Calculations on Cs4MnF6 (space group R-3c) (gap: HSE06, wavelength: 589, thickness: 500) with an independent-particle absorption spectrum (r²SCAN+U, shifted to HSE06's gap) yield a calculated height of the onset of absorption above the band gap of 0.87 eV, a refractive index at 589 nm of 1.54 and a birefringence at 589 nm of 0.000. Calculations on TbTlSe2 (10-14) (space group R-3m) (against: GaAs) with HSE06, as a correction to r²SCAN+rVV10 (remark: 4f levels left out) yield an ionisation energy by HSE06 of 4.28 eV and an electron affinity by HSE06 of 2.54 eV. Calculations on CuRhHo2 (space group P21/m) with r²SCAN+rVV10 yield a volume of 20.4 Å³ per atom. Calculations on SmK2F5 (space group Pnma) with HSE (remark: 4f levels left out) yield a calculated band gap of 9.07 eV. With r²SCAN, we obtain for Al4Hf2C5 (space group R-3m) a shear modulus of 143 GPa and a Young's modulus of 346 GPa. With r²SCAN, we obtain for HfFeSi (space group Pnma) a largest atomic moment of 2.25 μB, a magnetisation of 0.52 T and a size of the spin polarisation at Fermi level of 70 %. Calculations on FeCu7Lu24O48 (space group P-1) with r²SCAN+U (remark: the magnetic order is undecided) yield a largest atomic moment of 2.60 μB, a magnetisation of 0.04 T and a lead of parallel spins over the best other order of 0.0 meV per magnetic atom. Calculations on Sr2InGe3 (space group P3m1) with r²SCAN yield a bulk modulus of 46 GPa.